First-principles data

* ScInRb2S4 in P2/m, same cell size and shape as Rb2YScS4: PBEsol static dielectric constant 15.9
* BaPtO3 in Cmcm: LDA volume 13.1 Å³/atom
* Al3Ga4P7 in R3m: PET-OMAD-S (machine-learned potential) (remark: without LO-TO splitting) highest zone-center phonon frequency 453 cm-1
* ordered Zr1.5Ti0.5PS2 in Pm: rVV10 (remark: without LO-TO splitting) highest zone-center phonon frequency 375 cm-1
* Sc4CB in P2/m: HISS volume 19.3 Å³/atom
* NiCoRh2 in C2/m: PBEsol+DMFT theoretical band gap 0.00 eV
* Sn2Ag in Pnnm: HISS+SOC volume 25.4 Å³/atom
* AgHSe in Aem2, +3% biaxial strain in the (100) plane: rVV10 volume 21.2 Å³/atom